DFT results

orthorhombic Cu₃S₂Se₂Ta in Cmm2, 600 K / r2SCAN / median free path (heat carriers): 37 nm / median speed (heat carriers): 1.9 km/s / median lifetime (heat carriers): 17 ps
tetragonal La₂SrTe₄ in I4̄2d, 600 K / r2SCAN+rVV10 / median free path (heat carriers): 5.2 nm / median speed (heat carriers): 1.8 km/s / median lifetime (heat carriers): 3.0 ps
monoclinic ordered TiGe₀.₇₅Si₀.₂₅ in P2₁/m, 300 K / r2SCAN / median free path (heat carriers): 62 nm / median speed (heat carriers): 3.3 km/s / median lifetime (heat carriers): 16 ps
trigonal Mn₂O₆Pd in P3̄1m, 300 K / r2SCAN+U+rVV10 / median free path (heat carriers): 130 nm / median speed (heat carriers): 4.7 km/s / median lifetime (heat carriers): 24 ps
rhombohedral Ge₂MnSe₄ in R3̄m, 300 K / r2SCAN+rVV10 / median free path (heat carriers): 15 nm / median speed (heat carriers): 1.8 km/s / median lifetime (heat carriers): 7.5 ps
Ag2GaBSe4 in I-4, at 300 K / r2SCAN / median free path (heat carriers): 4.0 nm / median speed (heat carriers): 1.3 km/s / median lifetime (heat carriers): 3.6 ps
trigonal SbTe in P3̄m1, 300 K / r2SCAN+rVV10 / median free path (heat carriers): 9.5 nm / median speed (heat carriers): 1.2 km/s / median lifetime (heat carriers): 7.6 ps
patronite VS4 in C2/c, at 600 K / r2SCAN+rVV10 / median free path (heat carriers): 17 nm / median speed (heat carriers): 3.4 km/s / median lifetime (heat carriers): 4.9 ps
monoclinic AlAuTe in C2/m, 300 K / r2SCAN+rVV10 / median free path (heat carriers): 40 nm / median speed (heat carriers): 1.7 km/s / median lifetime (heat carriers): 22 ps
orthorhombic P₆Sn₂Sr₅ in Pbam, 600 K / r2SCAN+rVV10 / median free path (heat carriers): 16 nm / median speed (heat carriers): 2.4 km/s / median lifetime (heat carriers): 6.0 ps
ScSnMoO6 in P42nm, at 300 K / r2SCAN+U / median free path (heat carriers): 56 nm / median speed (heat carriers): 3.8 km/s / median lifetime (heat carriers): 12 ps
trigonal CF₂N₂Sr₂ in P3̄m1, 600 K / r2SCAN / median free path (heat carriers): 4.9 nm / median speed (heat carriers): 2.7 km/s / median lifetime (heat carriers): 1.8 ps
NaBa2AgO4 in P4/mmm, at 300 K / r2SCAN / median free path (heat carriers): 17 nm / median speed (heat carriers): 2.5 km/s / median lifetime (heat carriers): 6.9 ps
GaMoF6 in R-3, at 300 K / r2SCAN+U / median free path (heat carriers): 32 nm / median speed (heat carriers): 3.5 km/s / median lifetime (heat carriers): 9.3 ps
rhombohedral NaS₂Sm in R3̄m, 600 K / r2SCAN / median free path (heat carriers): 8.8 nm / median speed (heat carriers): 2.4 km/s / median lifetime (heat carriers): 3.4 ps
hexagonal Ge₃Ti₅ in P6₃/mcm, 300 K / r2SCAN / median free path (heat carriers): 44 nm / median speed (heat carriers): 3.1 km/s / median lifetime (heat carriers): 15 ps
tetragonal BeLi₂SiTe₄ in I4̄, 600 K / r2SCAN+rVV10 / median free path (heat carriers): 36 nm / median speed (heat carriers): 1.7 km/s / median lifetime (heat carriers): 18 ps
SrSbO2Cl in Cmcm, at 600 K / r2SCAN / median free path (heat carriers): 6.8 nm / median speed (heat carriers): 2.5 km/s / median lifetime (heat carriers): 3.2 ps
orthorhombic InO₄Sb in Cmmm, 300 K / r2SCAN / median free path (heat carriers): 66 nm / median speed (heat carriers): 3.6 km/s / median lifetime (heat carriers): 18 ps
monoclinic Bi₇F₁₁O₅ in C2, 300 K / r2SCAN / median free path (heat carriers): 16 nm / median speed (heat carriers): 1.7 km/s / median lifetime (heat carriers): 8.6 ps
2H AlCu₃ martensite, 600 K / r2SCAN / median free path (heat carriers): 8.3 nm / median speed (heat carriers): 2.6 km/s / median lifetime (heat carriers): 3.0 ps
tetragonal CoO₆SbZr in P4₂nm, 600 K / r2SCAN+U / median free path (heat carriers): 12 nm / median speed (heat carriers): 3.6 km/s / median lifetime (heat carriers): 3.5 ps
monoclinic BiCuO₃ in P2₁/c, 600 K / r2SCAN / median free path (heat carriers): 12 nm / median speed (heat carriers): 1.7 km/s / median lifetime (heat carriers): 6.9 ps
cubic CoGeMnTi in F4̄3m, 300 K / r2SCAN / median free path (heat carriers): 32 nm / median speed (heat carriers): 2.9 km/s / median lifetime (heat carriers): 13 ps